Computed values

[harmonic transition-state theory on rev-vdW-DF2] reaction Ir(EtCp)(cod)* → Ir(cod)* + (EtCp)* on Ir(211) precovered with 1.1 (EtCp) per nm², 1.82 nm² cell, cod: 1,5-cyclooctadiene (remark: this method missed its lab check on clean surfaces' barriers; the barrier may be far too high, as the path may not begin at the reactant's lowest pose; the layer rearranges into a higher form than its reference, and a lower one may exist; the search may have missed a lower arrangement of the layer; the path may rise further; any barrier to entering the layer is left out; only an estimate, as no saddle converged; may be too fast, as any rise to the separated fragments isn't counted): log10 of the reactive sticking coefficient at 300 °C, neglecting site blocking by the layer = -0.8
[harmonic transition-state theory on r2SCAN+rVV10//rev-vdW-DF2] hydrogen loss from adsorbed HCOOH (HCOOH* → HCOO* + H*) on the Ru(0001) slab carrying 1.9 preadsorbed C5H4Me groups per nm², A = 1.59 nm² (remark: the same calculation in rev-vdW-DF2 missed its lab check on clean surfaces' barriers; any barrier to entering the layer is left out): log10 of the reactive sticking coefficient at 300 °C, neglecting site blocking by the layer = 0.0